First-principles data

Zr3Co3Zn2Hg in Amm2, No. 38; DFT-LDA (remark: doubtful: it includes the strain energy of another functional's geometry); ΔE_mix vs. P-62m ZrCoZn and P-62m ZrCoHg -6.721 meV per atom